Simulation summary

silicon-I, Ir on a lattice site, charge 0, spin 1/2, about C3v symmetry, nucleus: Si with 4 Si at 2.35 to 2.36 Å, 5.86 Å from the atom with the most spin, mean of 3 alike by HSE06 (remark: the isotropic part lacks core polarization) → smallest-magnitude principal value of the ²⁹Si hyperfine tensor -16.3 MHz, ²⁹Si hyperfine parameter A_2 (principal values ordered by magnitude) -16.7 MHz, silicon-29 hyperfine interaction along the principal axis of strongest coupling -26.0 MHz
beta-silicon nitride, P-C pair (P_{Si}–C_{N}), charge +1, spin 1/2, on the N site with 3 Si at a mean 1.73 Å, about Cs symmetry, nucleus: Si with 3 N at 1.72 to 1.73 Å and 1 C at 1.84 Å, 1.84 Å from the atom with the most spin, mean of 2 alike by HSE06 (remark: the isotropic part lacks core polarization) → smallest-magnitude principal value of the ²⁹Si hyperfine tensor 31.6 MHz, ²⁹Si hyperfine parameter A_2 (principal values ordered by magnitude) 33.4 MHz, silicon-29 hyperfine interaction along the principal axis of strongest coupling 35.3 MHz
α-quartz SiO2 (P3221), P on Si's site, charge 0, spin 1/2, about C2 symmetry, nucleus: Si with 4 O at 1.61 Å, 4.63 Å from the atom with the most spin by HSE06 (remark: this charge is never the stable one; the isotropic part lacks core polarization) → smallest-magnitude principal value of the ²⁹Si hyperfine tensor 0.10 MHz, ²⁹Si hyperfine parameter A_2 (principal values ordered by magnitude) 0.11 MHz, silicon-29 hyperfine interaction along the principal axis of strongest coupling -0.53 MHz
zinc blende silicon carbide, missing Si atom, 3C polytype, charge -1, spin 3/2, about Td symmetry, nucleus: Si with 4 C at 1.83 to 1.91 Å, 1.83 Å from the atom with the most spin, mean of 12 alike by HSE06 (remark: the isotropic part lacks core polarization) → smallest-magnitude principal value of the ²⁹Si hyperfine tensor 8.34 MHz, ²⁹Si hyperfine parameter A_2 (principal values ordered by magnitude) 8.76 MHz, silicon-29 hyperfine interaction along the principal axis of strongest coupling 9.06 MHz